First-principles data

According to a fit to the RPA's screening (on r2SCAN's bands), (NH<sub>4</sub>)<sub>2</sub>(I<sub>2</sub>)I<sub>2</sub> (space group C2/m) has a reciprocal screening length of 1.07 Å⁻¹.
At the HSE level, YBi<sub>2</sub>O<sub>4</sub>Br (space group P4/mmm) shows a HSE06 bulk modulus of 72 GPa, a HSE06 shear modulus G of 41 GPa and an E (HSE06) of 103 GPa.
In the lab, CsF (rocksalt, Fm-3m) shows a band gap of 9.9 eV. According to HSE, CsCl-type cesium fluoride (space group Pm-3m) has a calculated E<sub>gap</sub> of 8.0 eV.
At the HSE level, Cs<sub>2</sub>PbLa<sub>2</sub>S<sub>5</sub> (space group R3m) shows a calculated E<sub>gap</sub> of 2.3 eV.
According to r2SCAN+rVV10, CsLi<sub>3</sub>Hg<sub>2</sub>S<sub>4</sub> (space group P3m1) has a formation energy of -1.0 eV atom⁻¹.
According to r2SCAN+rVV10, SrCaP<sub>2</sub>Se<sub>6</sub> (space group R3) has a net magnetic moment μ of 0.0 μ_B/atom.
At the r²SCAN level, Fe2NiSi6 (space group Cmmm) shows a formation energy of -0.2 eV atom⁻¹.
According to GGA-PBE, HfCo<sub>3</sub>Ni<sub>2</sub> (space group P6/mmm) has a net magnetic moment μ of 0.7 μ_B/atom.
As measured, Fe3C (Pnma) has a saturation magnetisation of 1.24 T (293 K). According to r²SCAN, ε-iron carbide has a maximum magnetic moment on an individual atom of 2.31 Bohr magnetons, a μ<sub>0M</sub> of 2.00 T, a magnitude of the spin polarization at the Fermi level of 45 % and a min(E<sub>non</sub>-FM) − E<sub>FM</sub> of 27 meV per magnetic atom.
At the r²SCAN level, Tb<sub>2</sub>Ir<sub>2</sub>CuZn (space group C2/m) shows a formation energy of -0.7 eV atom⁻¹.
At the r²SCAN level, CaLuAlO4 (space group I4mm) shows a D<sub>calc</sub> of 6.63 g cm⁻³, a formation energy ΔE<sub>cp</sub> relative to the most competing phases of 41 meV per atom and an E<sub>coh</sub> of 6.50 eV atom⁻¹.
According to r2SCAN+U, K2Cr2NF5 (space group P4/mmm) has a net magnetic moment μ of 0.0 μ_B/atom.
At the HSE level, sodium hydrogen sulfide (NaHS) (space group P2<sub>1</sub>/m) shows a calculated min. direct gap of 4.49 eV.
According to r2SCAN+rVV10, Rb<sub>2</sub>NaCuCl<sub>6</sub> (space group Fm-3m) has a formation energy of -1.6 eV atom⁻¹.
At the r2SCAN+rVV10 level, cesium chromium trichloride (CsCrCl<sub>3</sub>) (space group Pbcn) shows a calculated E<sub>gap</sub> of 1.1 eV.
At the r2SCAN+rVV10 with independent particles and HSE06's gap, at long wavelengths level, BiAl4Se5 (space group Pmm2, No. 25) (gap: HSE06, wavelength: 589, thickness: 500) shows a n(0) (IPA) of 2.60 and a static birefringence Δn (IPA) of 0.100.